* rhombohedral Ti₂Ir₃Sn₂(112̄0) surface in No. 160, thickness t = 11.0 Å: DFT-PBEsol surface formation energy 1.5 J/m2
* trigonal Ti₅Cu₃Al₂ in No. 156, neutral Va_Ti center (site 2 of 5), 40-atom supercell: HSE12s electronic density of states near the Fermi level (within about 0.4 eV) 0.545 states/eV per atom
* monoclinic Mo₂SSe₂Te in No. 8, 2D sheet, 1L nanosheet: mTASK (remark: doubtful) VBM depth below vacuum 4.8 eV
* Na2TeI6 in R-3: rVV10 incompressibility 15 GPa
* hexagonal Hf₅Si₃ in No. 193, Mg_Hf center (15-fold site), sublattice concentration 1/20: DFT-r2SCAN substitution energy E_sub 1.4 eV
* CaTiF6 in C2/m: DFT-HSE06 calculated largest energy gap near the Fermi level 7.065 eV, calculated energy separation between the highest filled and lowest empty states 7.065 eV
* hexagonal Hg₄N₂ICl in No. 194: DFT-HSE06 calculated band gap 2.0 eV
* tetragonal TiPt₉Cu₂ in No. 123, neutral Va_Pt center (site 4 of 4), 48-atom supercell: DFT-r2SCAN electronic density of states near the Fermi level (within about 0.4 eV) 0.818 states/eV per atom
* tetragonal CaWO₄ in No. 88, Se_W center, with 25% selenium: DFT-HSE06 calculated largest energy gap near the Fermi level 5.945 eV, calculated energy separation between the highest filled and lowest empty states 5.945 eV
* Sb2SeTe2 in P-1, sheet, 1 layer: HSE06+D3 cleavage energy Ecl 0.3 J/m2
* Al2Ga4Te3S3 in Cm: SCAN+rVV10 atomic volume 26 Å3/atom
* Zr4CS in P2/m: DFT-r2SCAN incompressibility 125 GPa